DFT results

ZnInGaO4 (R3m), P on Ga's site, ordered model, charge +2, no free-carrier scattering, 1e20 defects/cm³, 300 K, relaxation-time approximation | HSE06 (partly with r2SCAN force constants) + T-matrix and Boltzmann transport (remark: the same calculation in r2SCAN missed its lab check on dopants that give free carriers; the defect's scattering is probably a little low; the real, disordered material conducts heat much less well) | phonon mean free path (MFP) at which cumulative κ reaches 50% of the total: 190 nm